Crystal	Method	Remark	Result
breakdown of CCCO already adsorbed on rhodium (211) into C2* and CO*	harmonic transition-state theory on optB88-vdW//rev-vdW-DF2	the same calculation in rev-vdW-DF2 missed its lab check on barriers	decadic logarithm of the forward rate coefficient in s⁻¹ at 200 °C 8.2; decadic logarithm of the forward rate coefficient in s⁻¹ at 300 °C 9.1; decadic logarithm of the forward rate coefficient in s⁻¹ at 400 °C 9.8; log10 of the reverse rate constant in s⁻¹ at 300 °C, per site at unit coverages 1.7
surface reaction N2H4* + Cl* ⟶ NH2NH* + HCl* on the Mo(110) slab	harmonic transition-state theory on optB88-vdW//rev-vdW-DF2	the same calculation in rev-vdW-DF2 missed its lab check on barriers; only an estimate, as no saddle converged	log10 of the forward rate constant in s⁻¹ at 200 °C, per site at unit coverages -6.1; log10 of the forward rate constant in s⁻¹ at 300 °C, per site at unit coverages -2.5; log10 of the forward rate constant in s⁻¹ at 400 °C, per site at unit coverages 0.0; log10 of the reverse rate constant in s⁻¹ at 300 °C, per site at unit coverages 5.8
on Ru(0001), the step Ru(cyclo-CCH2CH2CHCHCH2CH2CH)(a) → Ru(a) + cyclo-CCH2CH2CHCHCH2CH2CH(a)	harmonic transition-state theory on RPBE//rev-vdW-DF2	only an estimate, as no saddle converged	decadic logarithm of the forward rate coefficient in s⁻¹ at 200 °C -1.2; decadic logarithm of the forward rate coefficient in s⁻¹ at 300 °C 1.3; decadic logarithm of the forward rate coefficient in s⁻¹ at 400 °C 3.1; log10 of the reverse rate constant in s⁻¹ at 300 °C, per site at unit coverages 4.5
breakdown of Ir(CH2CHCH2)3 already adsorbed on iridium (111) into Ir(CH2CHCH2)2* and CH2CHCH2*	harmonic transition-state theory on rev-vdW-DF2	this method missed its lab check on barriers; only an estimate, as no saddle converged	decadic logarithm of the forward rate coefficient in s⁻¹ at 200 °C 11.5; decadic logarithm of the forward rate coefficient in s⁻¹ at 300 °C 11.7; decadic logarithm of the forward rate coefficient in s⁻¹ at 400 °C 11.8; log10 of the reverse rate constant in s⁻¹ at 300 °C, per site at unit coverages -15.7; base-10 logarithm of the reactive sticking coefficient at 300 °C 0.0
cyclo[CH(SiCl3)CHCHCHCH]* → Cp(ads) + SiCl3* on the Co/Si-terminated (110) surface of CoSi2	harmonic transition-state theory on optB88-vdW//rev-vdW-DF2	the same calculation in rev-vdW-DF2 missed its lab check on barriers	decadic logarithm of the forward rate coefficient in s⁻¹ at 200 °C -2.1; decadic logarithm of the forward rate coefficient in s⁻¹ at 300 °C 0.9; decadic logarithm of the forward rate coefficient in s⁻¹ at 400 °C 3.0; log10 of the reverse rate constant in s⁻¹ at 300 °C, per site at unit coverages -3.0; base-10 logarithm of the reactive sticking coefficient at 300 °C -5.4